First-principles data

With transition-state theory on rev-vdW-DF2//r2SCAN+rVV10, we obtain for the reaction Mo(CO)6 → Mo(CO)5* + CO* at a full inhibitor layer of benzotriazole (bound by benzotriazole → C6H4N3* + ½ H2; 5.0 per nm²) on TiN (100), bare (1.78 nm² surface unit cell, gas-phase pressure of 10 Pa) (remark: not checked against measurements; from a constrained structure, not a true saddle; with estimated vibrations) a log k (base 10, k in s⁻¹) for the surface reaction from the adsorbed state at 250 °C of -64.4.
With transition-state theory on HSE06-D3(BJ)//r2SCAN+rVV10, we obtain for the reaction Hf(NO3)4 → Hf(NO3)3* + NO3* at a full inhibitor layer of aniline (bound by aniline + OH* → C6H6N* + H2O; 4.2 per nm²) on a-HfO2 (6.7 OH/nm²) (1.19 nm² surface unit cell, gas-phase pressure of 10 Pa) (remark: not checked against measurements; a higher saddle may lie on the way; from a constrained structure, not a true saddle; one patch of a glass that a learned potential made; with estimated vibrations) a log k (base 10, k in s⁻¹) for the surface reaction from the adsorbed state at 250 °C of -18.6.